Simulation summary

- ordered MoS0.5SeTe0.5 (Pm, #6): r2SCAN+D3(BJ) (remark: without LO-TO splitting) highest optical phonon frequency at Γ 403 cm-1